DFT results

Formula	Space group	Method	Result
CaAl12	I4/mmm	r2SCAN meta-GGA	resistivity times mean free path along worst axis 9.35 ×10⁻¹⁶ Ω m²
tetragonal HfZr₃Zn₄	P4/mmm	r2SCAN meta-GGA	resistivity times mean free path along worst axis 64.3 ×10⁻¹⁶ Ω m²
monoclinic Zr₄Nb₂C₃P₃	C2/c	r2SCAN meta-GGA	resistivity times mean free path along worst axis 45.5 ×10⁻¹⁶ Ω m²
tetragonal Ta₂Co₂Au	P4/mbm	r2SCAN meta-GGA	resistivity times mean free path along worst axis 21.6 ×10⁻¹⁶ Ω m²
tetragonal MnPd₉Ag₂	P4/mmm	r2SCAN meta-GGA	resistivity times mean free path along worst axis 9.48 ×10⁻¹⁶ Ω m²; spin polarisation of current 29 %
RuRh2Pt	P4/mmm	r2SCAN meta-GGA	resistivity times mean free path along worst axis 7.10 ×10⁻¹⁶ Ω m²
monoclinic Ti₃CO	C2/c	r2SCAN meta-GGA	resistivity times mean free path along worst axis 29.5 ×10⁻¹⁶ Ω m²
orthorhombic Co₂P	Pnma	r2SCAN meta-GGA	resistivity times mean free path along worst axis 90.4 ×10⁻¹⁶ Ω m²